Al7P3As4 [P1, triclinic], Sb-for-As substitution (site 4 of 4), substitution level 1/8
functional: DFT (r2SCAN)
lattice constant a: 3.978 Å
lattice constant b: 6.885 Å
lattice constant c: 11.92 Å
mean distance from the doped site to its 4 nearest neighbours: 2.602 Å
change in volume per atom: 1.873 %

B5N3P2 [Imm2], C substituting for N (site 2 of 2), 1 in 21
functional: DFT (r2SCAN)
lattice constant a: 2.816 Å
lattice constant b: 14.33 Å
lattice constant c: 3.974 Å
mean distance from the doped site to its 4 nearest neighbours: 1.638 Å
change in volume per atom: -0.082 %

Ba3SrNb2O9 [P-3m1, trigonal]
functional: hybrid DFT (HSE06)
lattice constant a: 5.933 Å
lattice constant c: 7.690 Å

PdNiGe2 [P21/m, monoclinic], Ga-for-Ge substitution (8-fold site), Ga doping level: 12.5%
functional: DFT (r2SCAN)
lattice constant a: 5.586 Å
lattice constant b: 3.460 Å
lattice constant c: 6.080 Å
mean distance from the doped site to its 8 nearest neighbours: 2.601 Å
change in volume per atom: -0.395 %